wurtzite AlN, point defect Si_Al, charge +1, no free-carrier scattering, averaged over directions; PBEsol (partly with r²SCAN force constants) + T-matrix and Boltzmann transport (remark: the same calculation in r2SCAN missed its lab check on dopants that give free carriers; the defect's scattering is probably a little low); 300 K lattice thermal conductivity at a defect density of 1E17 cm-3: 313 W m⁻¹ K⁻¹; lattice thermal conductivity κ_L (300 K, 1e18 defects/cm³): 312 W m⁻¹ K⁻¹; κ_lat(300 K) at a defect concentration of 1×10¹⁹ cm⁻³: 308 W m⁻¹ K⁻¹; κ_latt(300 K) at a defect concentration of 1×10²⁰ cm⁻³: 277 W m⁻¹ K⁻¹; phonon heat conductivity for 1 × 10²¹ defects per cubic centimeter at 300 K: 173 W m⁻¹ K⁻¹